| crystal | symmetry | case | functional | theoretical minimum vertical band gap [eV] | measured |
|---|---|---|---|---|---|
| cubic carbon | Fd-3m | - | HSEsol | 6.986 | smallest direct gap = 7.3 eV (diamond, Γ25'v to Γ15c) |
| cubic germanium tetrabromide | P-43m | +1.5% (001) biaxial strain | r2SCAN+D3(BJ) | 2.840 | - |